Calculated properties

HfO2 [Pca21], Mg on Hf's site next to Sr on Hf's site by HSE06 → pairing energy (positive means attraction) for Fermi level in the middle of the gap -0.56 eV, pairing energy (positive means attraction) for Fermi level at the conduction band minimum -0.56 eV
alpha-Al2O3 [R-3c, #167], substitutional yttrium on the aluminum site next to substitutional titanium on the aluminum site by r2SCAN → pairing energy (positive means attraction) for Ti_Al[+] + Y_Al[+] → (Ti_Al–Y_Al)[2+] -0.14 eV, pairing energy (positive means attraction) for Ti_Al[+] + Y_Al[0] → (Ti_Al–Y_Al)[+] 0.21 eV, pairing energy (positive means attraction) for Ti_Al[0] + Y_Al[0] → (Ti_Al–Y_Al)[0] 0.09 eV, pairing energy (positive means attraction) for Ti_Al[−] + Y_Al[0] → (Ti_Al–Y_Al)[−] 0.35 eV